First-principles data

When V_O near the a-Al2O3/bixbyite-In2O3(001) interface (4.7 Å into the bixbyite In2O3 from interface 1, total charge 0, reaction: the O vacancy + H2 → 2 H on its cations) is calculated with HSE06 (remark: one path at one site in one model; an end point may not be fully relaxed; not checked against measurements), the E_TS relative to neutral site + H2(g) is 1.85 eV and the energy of the reaction-path end point relative to the neutral site and H2 at infinite separation is 0.45 eV.

When a Zn atom (bonded to 5 O; to 4 O without the defect; 3.93 Å from the defect) at interstitial H (charge -1; as a hydroxyl; nearest metals Ga at 2.2 Å, Zn at 2.3 Å, Ga at 2.7 Å, Ga at 2.7 Å and In at 3.0 Å) in amorphous form of InGaZnO4 is calculated with r2SCAN (remark: not checked against measurements; a learned potential made the glass; metals trap two of the electrons, and in HSE06 such forms are almost never as stable as charge +1; without the cell's charged background, about 0.2 eV higher per unit of positive charge; with the core hole its sign may differ), the initial-state Zn 1s core-level binding energy shift relative to the Zn average in the defect-free film is -0.01 eV and the Zn 1s binding energy shift in the initial-state approximation, relative to the same atom without the defect is -0.44 eV.

When adsorbed SiH2Cl2 on clean anatase-TiO2(101) (molecular adsorbate, areal density 0.86 nm⁻²) is calculated with RPA@PBEsol//r²SCAN+rVV10 (remark: not checked against measurements; at best metastable, as a reacted form is lower in r2SCAN+rVV10), the adsorption energy, negative when adsorption is favourable is -0.59 eV.

We ran unimolecular rate theory on PBE0-D3(BJ) on gaseous Ru(CH3)Cp(CO)2 (10 Pa in 100 Pa N2) (remark: the same calculation in ωB97M-V missed its lab check on main-group rates) and found that its log10 of an upper bound on the total one-step unimolecular decomposition rate in s⁻¹ at 100 °C is -12.3, its log10 of an upper bound on the total one-step unimolecular decomposition rate in s⁻¹ at 200 °C is -5.7, its log10 of an upper bound on the total one-step unimolecular decomposition rate in s⁻¹ at 300 °C is -1.4, its log10 of an upper bound on the total one-step unimolecular decomposition rate in s⁻¹ at 400 °C is 1.6 and its temperature at which the upper bound on the total single-step unimolecular decomposition rate constant reaches 0.01 s⁻¹ is 285 °C.

We ran r²SCAN+rVV10 on the etch step (*Ge)GeF3 + HF(g) + NH3(g) → *GeH + GeF4(g) + NH3(g) (HF breaking the last Ge-Ge back bond, with NH3 as the proton's relay; once the site has reacted with 2 HF) on Ge(110) terminated with one H per outermost Ge atom (cell area 1.36 nm²) (remark: the saddle covers only a later part of the step) and found that its r(Ge-F) at the TS, bond formed is 1.70 Å, its r(N-H) at the TS, bond formed is 1.02 Å, its r(Ge-H) at the TS, bond formed is 1.77 Å, its F-H separation at the saddle point (bond broken in the reaction) is 2.47 Å, its N-H separation at the saddle point (bond broken in the reaction) is 1.41 Å and its Ge···Ge separation in the transition state, a bond that is broken is 6.32 Å.

When gaseous HfCl3(acac)⁺ (doublet, cation of: (acetylacetonato)trichlorohafnium) is calculated with ωB97X-D3(BJ), the q_Hirshfeld(Hf) is 0.69 e, the Hirshfeld charge per Cl atom is -0.15 e, the Hirshfeld charge of the acetylacetonate ligand is 0.71 e, the Hirshfeld N_α − N_β for the Hf atom is 0.01, the per-atom Cl Hirshfeld spin population is 0.00 and the Hirshfeld spin population on the acetylacetonato ligand is 0.98.

When C on Se's site in 2H-MoSe2 (space group P63/mmc) is calculated with HSE06, the ε(0/-) − E_v is 0.82 eV and the E_c − ε(0/-) is 0.59 eV.

When the Ti(CH3)Cl2/TiSi2(021) adsorption system (C49 phase, Si outermost layer, axes ordered a < c < b) is calculated with rev-vdW-DF2 (remark: the surface itself rearranges), the max. Ti-Cl bond length (adsorbate) is 2.34 Å.

We ran rev-vdW-DF2//r²SCAN+rVV10 on the reaction SiH3Cl(g) → SiH2Cl* + H* (dissociative adsorption) at the two atoms of one dimer (bare Si and bare Si) on Si(001)-(2×1) with all other surface sites capped by H (surface supercell of 2.36 nm²) (remark: r2SCAN+rVV10 missed its lab check on barriers) and found that its activation energy with respect to the adsorbed reactant is 0.10 eV, its transition-state energy relative to the separated reactants is -0.28 eV and its reverse activation energy is 1.95 eV.

When polar orthorhombic (Pca21) HfO2 with Gd on 12.5% of the cation sites and compensating vacancies on 3.12% of the O sites ((001) film at -2% biaxial strain, one quasi-random Hf28Gd4O62 cell) is calculated with PBEsol (remark: not checked against measurements), the mean strain-clamped static permittivity, electronic plus ionic is 22.2, the out-of-plane static dielectric constant at fixed strain is 24.6, the mean high-frequency relative permittivity is 5.03, the static dielectric constant along the long a axis at fixed strain is 19.6, the clamped static relative permittivity along b is 22.3 and the ε_33^S (static, polar axis c) is 24.6.

We ran r²SCAN-D4//PBE0-D3(BJ) on the gas-phase reaction ScEt3 + NH3 → ScEt2(NH2) + C2H6 (remark: not checked against measurements; the reactants first form a complex; the barrier from the reactants' complex may be much higher) and found that its Δ‡H (one step, 298 K, from separated reactants) is -54.7 kJ/mol.

When wurtzite AlN with Li on 12.5% of the cation sites and Hf on 25% of the cation sites (stress-free, one quasi-random Al30Hf12Li6N48 cell) is calculated with LDA, the piezoelectrically stiffened longitudinal sound velocity along the c axis is 6.28 km/s.